Calculated properties

Formula	Symmetry	Method	Result
marcasite-type RuTe₂	Pnnm	WC	calculated smallest direct gap 1.044 eV
layered perovskite Sr2MoO4	I4/mmm	PET-OMat-S (machine-learned potential)	volume 15 Å³/atom